{"compound": "(110)-oriented inverse Heusler Mn2CoGa surface", "system": "8.0 Å film", "method": "N12", "remark": "doubtful: it includes the strain energy of another functional's geometry", "surface energy [J/m²]": 2.7}
{"compound": "HfNi7As2", "space_group": "I4/mmm", "system": "neutral point defect V_{Hf}, 50-atom cell", "method": "r2SCAN", "mean outward shift of the defect site's first shell of neighbours [Å]": -0.106, "largest shift of a host atom [Å]": 0.118}
{"compound": "Mo2CoNi3Si6", "space_group": "Pm", "method": "MACE-MPA-0 (machine-learned potential)", "bulk modulus [GPa]": 176}
{"compound": "Sn2Si6C2Ge5P", "space_group": "Cm", "system": "middle pair", "method": "AM05", "density of states within about 0.4 eV of the Fermi level [states/eV per atom]": 0.156}
{"compound": "Mg3Se2S", "space_group": "Pm", "method": "HSE06", "volume [Å³ per atom]": 25}
{"compound": "Ti6AlSn", "space_group": "P-3m1", "method": "vdW-DF3-opt1", "remark": "doubtful: it includes the strain energy of another functional's geometry", "energy of formation [eV per atom]": -0.3}
{"compound": "CoNi3Cu2", "space_group": "P3m1", "system": "(11-20) surface, 3.7 Å film", "method": "HSE06", "remark": "doubtful: it includes the strain energy of another functional's geometry", "surface energy [J/m²]": 1.6}
{"compound": "CoSi", "space_group": "R-3m", "method": "mBEEF", "density of states within about 0.4 eV of the Fermi level [states/eV per atom]": 0.483, "spin polarisation near the Fermi level [%]": -60.42, "largest spin moment on one atom [μB]": 0.928}
{"compound": "Ge5Si4C", "space_group": "Cm", "system": "neutral point defect Si_{i}, 30-atom cell, from the pure elements", "method": "PBEsol", "remark": "doubtful: a reported test of magnetic order or of stability may not show what is said of it", "defect formation energy [eV]": -1.3}
{"compound": "Mg3IrO6", "space_group": "R-3", "system": "point defect Os_{Ir} (site 2 of 2), 1 in 4", "method": "vdW-DF-C09", "remark": "not the ground state; doubtful: it includes the strain energy of another functional's geometry", "substitution energy [eV]": -1.9}
{"compound": "Si4CGe3", "space_group": "P3m1", "method": "r2SCAN", "volume [Å³ per atom]": 18}
{"compound": "(100)-oriented Cd5S4Se surface", "space_group": "I-4", "system": "4.6 Å film", "method": "HISS+SOC", "computed band gap [eV]": 2.8}
{"compound": "(10-10)-oriented Zr3Pt2AuAl3 surface", "space_group": "P-62m", "system": "11.8 Å film", "method": "r2SCAN", "mean distance to the nearest neighbour [Å]": 2.646, "distance between the film's outermost nuclei [Å]": 10.45, "shortest distance between two atoms [Å]": 2.515}
{"compound": "Sr2SbBr", "space_group": "R-3m", "system": "(11-20) surface, 9.5 Å film", "method": "HSE06", "computed smallest direct gap [eV]": 1.464}
{"compound": "Be8SeO7", "space_group": "P3m1", "method": "HSE06", "median energy of the optical transitions [eV]": 12.54}
{"compound": "MoIr3", "space_group": "P63/mmc", "system": "(10-10) surface, 4.7 Å film", "method": "LDA", "remark": "doubtful: it includes the strain energy of another functional's geometry", "surface energy [J/m²]": 3.7}
{"compound": "Ti3AlC", "space_group": "R-3m", "system": "point defect Pb_{Ti}, 1 in 21", "method": "r2SCAN", "density of states within about 0.4 eV of the Fermi level [states/eV per atom]": 0.709}
{"compound": "cubic STO", "space_group": "Pm-3m", "system": "point defect In_{Sr}, 1 in 8", "method": "PBEsol+U", "net spin moment of the cell [μB]": 0.998, "largest spin moment on one atom [μB]": 0.440}
{"compound": "(110)-oriented PdCu4Zn5 surface", "space_group": "P4/mmm", "system": "6.3 Å film", "method": "PBEsol", "density of states within about 0.2 eV of the Fermi level [states/eV per atom]": 0.322}
{"compound": "Mg3TiCo2Rh2", "space_group": "P-4m2", "method": "optB88-vdW", "density of states within about 0.4 eV of the Fermi level [states/eV per atom]": 0.804}
{"compound": "In4Hf3O12", "space_group": "P1", "method": "PBEsol", "energy of formation [eV per atom]": -2.6}
{"compound": "Nb4AlGeC2", "space_group": "P-6m2", "system": "neutral point defect V_{Nb} (site 2 of 2), 32-atom cell, from the pure elements", "method": "PBEsol", "defect formation energy [eV]": 4.3}
{"compound": "Mg2Pb3S4Se", "space_group": "C2/m", "system": "neutral point defect Mg_{Pb} (next to 3 S and 3 Se), 30-atom cell", "method": "HSE06", "computed widest gap near the Fermi level [eV]": 1.693, "computed gap between filled and empty levels [eV]": 1.693}
{"compound": "antiperovskite Cr3GaN", "space_group": "Pm-3m", "system": "point defect O_{N}, 1 in 8", "method": "r2SCAN", "density of states within about 0.4 eV of the Fermi level [states/eV per atom]": 0.907}